Calculated properties

K₂AmCl₆ (P2₁/c)
functional: r²SCAN+rVV10
valence-band effective DOS at room temperature: 1.1e+20 per cm³
energy separation to the next valence band of the same spin: 0.00 eV
E_VBM − E_VBM(opposite spin): 0.83 eV

CrAsS (P2₁3)
functional: r²SCAN
valence-band effective DOS at room temperature: 1.1e+20 per cm³
energy separation to the next valence band of the same spin: 0.05 eV
E_VBM − E_VBM(opposite spin): 0.01 eV

CrUO₄ (Pbcn)
functional: r²SCAN+U
valence-band effective DOS at room temperature: 9.7e+20 per cm³
energy separation to the next valence band of the same spin: 0.00 eV
E_VBM − E_VBM(opposite spin): 1.03 eV

C4H4Mn3O10P2 (P-1)
functional: r²SCAN+U+rVV10
valence-band effective DOS at room temperature: 6.1e+20 per cm³
energy separation to the next valence band of the same spin: 0.01 eV
E_VBM − E_VBM(opposite spin): 0.37 eV